DFT results

| Formula | Symmetry | System | Theory | Net spin on all the C atoms [electrons] | Net spin on all the Si atoms [electrons] | Net spin on all the Tc atoms [electrons] |
|---|---|---|---|---|---|---|
| 4H-carborundum | P6₃mc, hexagonal | Tc(Si) center, 4H polytype, charge +1, spin 1, on the quasi-cubic site of Si, about C3v symmetry | PBEsol on HSE06 geometries | 0.34 | 0.31 | 1.35 |